Formula	Space group	Case	Functional	Remark	Result	observed
AlN	-	biaxial ε∥ = +1%, (0001) plane	MEAM (force field)	-	E(ε) − E(0) 2.253 meV/atom; mean in-plane normal stress in the tension-positive convention 3.378 GPa	-
CaO	-	at 10 GPa	GW (G₀W₀@PBE)	-	computed Eg 5.89 eV	CaO (Fm-3m) at ambient pressure: band gap = 6.9 eV (direct, optical)
TaP	P-6m2	-	DFT (PBEsol)	-	DOS near EF (about ±0.2 eV) 0.153 states/eV per atom; average electron speed at the Fermi level 3.655 10⁵ m/s; GH 133.4 GPa; Young's modulus (Voigt–Reuss–Hill average) 332.0 GPa; C11 309.1 GPa; C12 125.7 GPa	-
Y₂B	R3̄m	lattice fixed to that of Y₂C	DFT (r2SCAN)	doubtful	ħω_p,c 2.278 eV; bulk resistivity × MFP, directional mean 11.09 10⁻¹⁶ Ω m²; ρλ along the c-axis 17.70 10⁻¹⁶ Ω m²	-
GaAl₂PN₂	P3m1	-	DFT-LDA	-	volume 13.3 A^3/atom	-
Ga2AlAs3	I-4m2	+2.25% uniaxial strain along [100]	PET-MAD-S 1.6 (machine-learned potential)	-	average κL at 300 K 31.97 W/(m·K); phonon thermal conductivity κph in the plane normal to c at 300 K 36.25 W/(m·K); lattice thermal conductivity in the c direction at 300 K 23.42 W/(m·K); average κL at 300 K (isotopically pure) 32.54 W/(m·K)	-
delta-AuSn	P63/mmc	-	DFT (r2SCAN)	-	e-ph resistivity at 300 K (I ∥ ab) 10.88 μΩ cm; phonon-limited resistivity along the c axis at 300 K 15.14 μΩ cm; electron-phonon coupling strength λ 0.547; electronic MFP λe (T = 300 K) 9.683 nm	resistivity = 8 μΩ cm (298 K), resistivity = 11.1 μΩ cm (298 K)
rock-salt LaP	-	at 2 GPa	BLYP	without LO-TO splitting	highest-frequency Γ mode without LO–TO splitting 155 cm^-1	-